First-principles data

r2SCAN+rVV10, without spin-orbit coupling, over all directions predicts that Ga2S3 in P-3c1, trigonal has a mean electron mass of 0.44 m_e.

r²SCAN predicts that Zn2EuBa2 in Cmcm, orthorhombic has a largest atomic moment of 6.92 μB, a magnetisation of 0.00 T, a size of the spin polarisation at Fermi level of 0.00 % and a lead of parallel spins over the best other order of -16 meV per magnetic atom.